Computed values

Crystal, Space group, Case, Theory, Remark, Result
amorphous Al₂O₃ surface at a coverage of 7.2 OH per nm², -, "surface O atom (bonded to H and 2 Al; donating an H bond to O; 2.5 Å below the adsorbate-free surface's top heavy atom) beside reacted SiCl2 (turned into Cl2HOSi (with OH from the slab, on Al)), at a coverage of 0.90/nm²", HSE06 ΔSCF on r²SCAN+rVV10 geometries, "its lab check passed, but had no case like this; one small patch, and a learned potential made the glass; the surface is metastable, as it has a lower form; other products may be lower", binding energy Eb of the oxygen 1s level with respect to the vacuum level of the surface without adsorbates (calibrated to one measured line) 537.81 eV; XPS chemical shift of O 1s from the substrate component 1.82 eV
InGaZnO₄ in a low-density amorphous state at 5.53 g/cm³, -, "H atom (of a hydroxyl; nearest O at 0.971 and 2.37 Å; its O has Zn at 2.19 Å (which has 4 O), In at 2.20 Å (5 O), In at 2.28 Å (6 O)) at an O vacancy holding two H (charge +2; as one H on metal and a hydroxyl; the missing O was bonded to 1 In and 2 Ga; nearest metals Ga at 1.7 Å, In at 2.2 Å, Ga at 2.5 Å, Zn at 3.0 Å and Ga at 3.5 Å)", LAK on r²SCAN geometries, "such values missed their lab check, which had only other elements; a learned potential made the glass", ²H NMR quadrupolar coupling parameter C_Q 0.287 MHz; electric-field-gradient (EFG) asymmetry η 0.04
"hydroxylated α-cristobalite SiO₂(101) (single silanols, 4.9 OH/nm²)", -, "band of the Si-O stretch of OH bonded to Si (mixed with the motion of the slab's own bonds; 2 modes per cell) at the reacting site before the step Hf-O-H* + SiCl4 → Hf-O-SiCl3* + HCl (earlier: HfCl4 binds at O-H and loses Cl as HCl, then H2O replaces the grafted group's Cl with OH, releasing HCl (three times)), lateral cell size 1.6 nm²", rev-vdW-DF2, such values missed their lab check in r2SCAN+rVV10, intensity-weighted mean harmonic frequency 919 1/cm
an adlayer of CO on Mo(111), -, 1.2 nm² cell, r²SCAN+rVV10//rev-vdW-DF2, -, "ΔE_ads per adsorbate (mean, 0.8 nm^-2, negative = exothermic) -2.19 eV; ΔE_ads per adsorbate (mean, 3.3 nm^-2, negative = exothermic) -2.35 eV; ΔE_ads per adsorbate (mean, 5.8 nm^-2, negative = exothermic) -2.37 eV; ΔE_ads per adsorbate (mean, 7.5 nm^-2, negative = exothermic) -2.26 eV; ΔE_ads per adsorbate (mean, 9.2 nm^-2, negative = exothermic) -2.13 eV; ΔE_ads per adsorbate (mean, 11.6 nm^-2, negative = exothermic) -1.91 eV"
(100)-oriented Si slab with a 2×1 reconstruction and every dimer atom singly terminated by Cl, -, "one impact of a neutral 5 eV Cl atom, incident along the normal, aimed at a point 0.1 Å from the highest Si atom, on a line that passes 0.75 Å from Cl 1.9 Å above the top and 0.10 Å from Si at the top, slab at 0 K, depths below the host's highest atom, negative above it", r²SCAN molecular dynamics, "one trajectory, not a mean", kinetic energy of the projectile at t = 1.3 fs 5.22 eV; kinetic energy of the projectile at t = 13.1 fs 5.25 eV; kinetic energy of the projectile at t = 24.9 fs 5.12 eV; kinetic energy of the projectile at t = 37.4 fs 3.49 eV; kinetic energy of the projectile at t = 44.2 fs 1.86 eV; kinetic energy of the projectile at t = 60 fs 1.02 eV
the gas-phase dissociative electron attachment e⁻ + La(SiH3)3 → La(SiH3)2 + SiH3⁻, -, -, CCSD(T)//ωB97X-D3(BJ), not checked against measurements, thermochemical threshold at 0 K 0.94 eV
gaseous As(vinyl)3, -, name: trivinylarsine, PBE0-D3(BJ)//ωB97X-D3(BJ), not checked against measurements, vertical ionisation energy (VIE) 8.46 eV; AIE 7.68 eV
HF₂⁻-induced splitting of Si(OH)₂F-OSiH₃ (SiO₂ model cluster) at its Si–O bond under aqueous conditions, -, "microsolvated by 3 extra waters, 1 mol/L etchant, associative route", ωB97M-V/C-PCM//B3LYP-D4, this method missed its lab check, "overall free-energy barrier ΔG‡ (25 °C, largest climb from the reactants or any earlier minimum) 38.3 kJ mol⁻¹; log10(k_Eyring/s⁻¹) per bond at 25 °C with 1 mol/L etchant 6.1"
"H-saturated Ge(100)-(2×1) dimer surface, one H per dimer atom", -, "reaction Ge-H* + HfCl4 → Ge-HfCl3* + HCl (ligand exchange on a hydrogen-ended surface), 1.28 nm² slab cell", transition-state theory on RPBE//r²SCAN+rVV10, not checked against measurements; the products lie above the transition state, log10 of the rate in s⁻¹ per unoccupied site for gas-phase reactant at 1 Torr crossing the barrier at 100 °C -24.7; log10 of the rate in s⁻¹ per unoccupied site for gas-phase reactant at 1 Torr crossing the barrier at 200 °C -19.1; log10 of the rate in s⁻¹ per unoccupied site for gas-phase reactant at 1 Torr crossing the barrier at 300 °C -15.5; log10 of the rate in s⁻¹ per unoccupied site for gas-phase reactant at 1 Torr crossing the barrier at 400 °C -12.9
(0001) surface of β-Si₃N₄ terminated by OH (6.0 nm⁻²) and NH (6.0 nm⁻²), -, "etch step (*N)2(*NH)Si(OH) + HF(g) → (*N)(*NH)SiF(OH) + *NH (HF breaking the Si-N back bond (to *N), with a neighbouring group of the surface as the proton's relay), periodic slab with a lateral area of 1.50 nm²", rev-vdW-DF2//r²SCAN+rVV10, "not checked against measurements; the surface is metastable, as it has a lower form", "pre-reaction adsorption energy (negative = favorable) -0.54 eV; energy of reaction (infinitely separated reactants to product) 0.26 eV; ΔE_rxn (separated reactants → product, best site found) -0.20 eV"
elementary step cyclo[C(CH(CH₃)₂)CH₂CH₂CH(CH₃)CH₂CH₂]* -> cyclo[C(CH(CH₃)₂)CH₂CH₂CH(CH₃)CH₂CH]* + H* on the Ru(101̄1) surface, -, -, RPBE//rev-vdW-DF2, not checked against measurements, "reaction energy relative to isolated adsorbed species, without coadsorbate interactions -0.39 eV"
Cu₅Cs₂Se₄, "Cmcm, no. 63", "at the r2SCAN equilibrium geometry, lattice constants ordered a < c < b", r²SCAN + Boltzmann transport with a constant relaxation time, "this method missed its lab check on Hall coefficients for a constant mean free path; a component's sign depends on the scattering that is assumed; so anisotropic that a polycrystal's value can lie far from the mean; numerically unsure, as it hardly conducts in one direction", "initial slope dρ_H/dB of the ordinary Hall resistivity for B ∥ a at 295 K (negative if electron-like) 44.0 ×10⁻¹⁰ m³/C; normal Hall coefficient at 295 K (low field along b, negative for n-type conduction) 10.1 ×10⁻¹⁰ m³/C; RH (ordinary, B → 0, B ∥ c, T = 295 K, negative if electron-like) -8.73 ×10⁻¹⁰ m³/C; orientation-averaged normal Hall coefficient at 295 K (low field, negative for n-type conduction) 15.1 ×10⁻¹⁰ m³/C"